Computed values

## ZrPo (P6<sub>3</sub>/mmc)
r²SCAN+SOC results
average electron speed at the Fermi level: 1.699 10⁵ m/s

## BaVO3 (P21/m), on the lattice of SrVO3
DFT (PBEsol) results
G<sub>H</sub>: 18.06 GPa
Young's modulus E in the Hill approximation: 51.35 GPa
maximum atom-resolved spin moment: 0.746 μ_B
Poisson's ratio (Voigt–Reuss–Hill average): 0.421
longitudinal sound velocity v<sub>l</sub> (polycrystalline): 5.023 km s⁻¹
transverse sound velocity v<sub>t</sub> of the polycrystalline aggregate: 1.851 km s⁻¹

## lutetium tantalum sulfide LuTaS<sub>4</sub> (P2/m)
HSE06+D3(BJ) results
calculated energy band gap: 0.56 eV

## mercury aluminum oxide HgAl<sub>2</sub>O<sub>4</sub> (P-42m)
GW (G0W0@r²SCAN) results
calculated energy band gap: 3.60 eV

## C<sub>2</sub>H<sub>18</sub>CdN<sub>2</sub>O<sub>12</sub>S<sub>2</sub> (P-1), at 1 GPa
r²SCAN+D3(BJ) results
m<sub>e</sub>*: 0.83 m_0

## Pb4Mg2Se5Te (P-3m1), +1.2% biaxial strain in the (11-20) plane
hybrid DFT (HSE06) results
volume per atom: 27.7 Å³/atom

## Zr-Al compound Zr<sub>5</sub>Al<sub>4</sub> (P6<sub>3</sub>/mcm)
hybrid DFT (HSE06) results
volume per atom: 19.7 Å³/atom

## BaCuAsF (P4/nmm)
DFT (PBEsol) results
volume per atom: 19.7 Å³/atom